Within PBEsol, the (10-11) surface of PdAu2 in R-3m (3.7 Å film) is found to have a specific surface energy of 1.53 J/m^2.